Calculated properties

ordered TaAs0.5P0.5 (P-6m2), +2% uniaxial strain along [11-20] | PBEsol | lattice constant a 3.329 Å | cell parameter along the c axis 6.740 Å | mass density 11.87 g/cm^3 | ⟨d_NN⟩ 2.537 Å | shortest As–X distance (X in the first shell) 2.604 Å | distance from arsenic to the furthest atom in its first coordination sphere 2.613 Å
HgMn11O16 (C2) | PBE+U | lattice constant a 9.745 Å | length of lattice vector b 8.276 Å | cell parameter along the c axis 8.387 Å | cell angle beta (conventional cell) 90.00 degrees
Al2YLaO6 (P4/mmm), at 1.5 GPa | r²SCAN | lattice constant a 3.725 Å | cell parameter along the c axis 7.449 Å | mass density 6.068 g/cm^3 | ⟨d_NN⟩ 2.005 Å | shortest Y–X distance (X in the first shell) 2.596 Å | distance from yttrium to the furthest atom in its first coordination sphere 2.634 Å
MnRbCsCl4 (I4mm), spins alternating (001) planes | PBE | lattice constant a 5.159 Å | cell parameter along the c axis 16.72 Å | mass density 3.099 g/cm^3 | ⟨d_NN⟩ 2.799 Å
BST50 (P4/mmm) | PBEsol | lattice constant a 3.942 Å | cell parameter along the c axis 7.878 Å | mass density 5.653 g/cm^3 | ⟨d_NN⟩ 2.122 Å
MoCrN2 (P-3m1), -2.25% biaxial strain in the (11-20) plane | PBE (remark: doubtful) | lattice constant a 2.759 Å | cell parameter along the c axis 5.274 Å | mass density 8.241 g/cm^3 | ⟨d_NN⟩ 2.042 Å | shortest Mo–X distance (X in the first shell) 2.136 Å | distance from molybdenum to the furthest atom in its first coordination sphere 2.149 Å
Ga2YLaO6 (R32), +2% uniaxial strain along [0001] | PBEsol | lattice constant a 5.454 Å | cell parameter along the c axis 13.35 Å | mass density 6.708 g/cm^3 | ⟨d_NN⟩ 2.038 Å | shortest La–X distance (X in the first shell) 2.352 Å | distance from lanthanum to the furthest atom in its first coordination sphere 2.352 Å
ordered Sn0.25Si0.25Ge0.5 (I-42d), +1.5% biaxial strain in the (001) plane | PBEsol | lattice constant a 5.911 Å | cell parameter along the c axis 11.41 Å | mass density 4.868 g/cm^3 | ⟨d_NN⟩ 2.477 Å | shortest Sn–X distance (X in the first shell) 2.651 Å | distance from tin to the furthest atom in its first coordination sphere 2.651 Å
Au2Na2TeSe (P4mm) | PBEsol | lattice constant a 4.341 Å | cell parameter along the c axis 7.249 Å | mass density 7.860 g/cm^3 | ⟨d_NN⟩ 2.898 Å | shortest Te–X distance (X in the first shell) 2.851 Å | distance from tellurium to the furthest atom in its first coordination sphere 3.160 Å
hafnium germanate (Cmmm), -3% biaxial strain in the (001) plane | LDA | lattice constant a 6.261 Å | length of lattice vector b 6.379 Å | cell parameter along the c axis 3.090 Å | mass density 8.480 g/cm^3 | ⟨d_NN⟩ 1.894 Å | shortest O–X distance (X in the first shell) 1.821 Å
MgZnO2 (Pm), -2% biaxial strain in the (010) plane | PBE | lattice constant a 5.579 Å | length of lattice vector b 3.371 Å | cell parameter along the c axis 10.25 Å | mass density 4.194 g/cm^3 | ⟨d_NN⟩ 1.981 Å | shortest Zn–X distance (X in the first shell) 1.988 Å
Zn5MgS6 (Cm) | PBE | lattice constant a 14.36 Å | length of lattice vector b 3.877 Å | cell parameter along the c axis 9.244 Å | mass density 3.639 g/cm^3 | ⟨d_NN⟩ 2.363 Å | cell angle beta (conventional cell) 105.5 degrees
GaIn7As6Sb2 (Pm), +0.8% biaxial strain in the (100) plane | PBEsol | lattice constant a 10.61 Å | length of lattice vector b 4.380 Å | cell parameter along the c axis 10.74 Å | mass density 5.547 g/cm^3 | ⟨d_NN⟩ 2.626 Å | shortest As–X distance (X in the first shell) 2.471 Å
MoSiC2 (P3m1) | PBEsol | lattice constant a 3.100 Å | cell parameter along the c axis 10.98 Å | mass density 5.382 g/cm^3 | ⟨d_NN⟩ 1.927 Å
AgMo (Cmmm), -1.2% biaxial strain in the (010) plane | PBEsol | lattice constant a 3.652 Å | length of lattice vector b 3.826 Å | cell parameter along the c axis 4.460 Å | mass density 10.86 g/cm^3 | ⟨d_NN⟩ 2.645 Å | shortest Ag–X distance (X in the first shell) 2.645 Å
HfWS2Te2 (P-6m2), -1% biaxial strain in the (0001) plane | rev-vdW-DF2 | lattice constant a 3.491 Å | mass density 8.145 g/cm^3 | ⟨d_NN⟩ 2.647 Å | shortest Hf–X distance (X in the first shell) 2.556 Å | distance from hafnium to the furthest atom in its first coordination sphere 2.556 Å | ε_⊥ (normal to the (0001) plane) 0.795 %